DFT results

compound	space group	system	method	remark	highest zone-center phonon frequency [cm⁻¹]
tetragonal Y₄LaAl₅	P4/mmm, #123	-	PBEsol	without LO-TO splitting	236
monoclinic Be₄Si₃CN₈	C2, #5	-2.4% uniaxial strain along [001]	r2SCAN	without LO-TO splitting	1073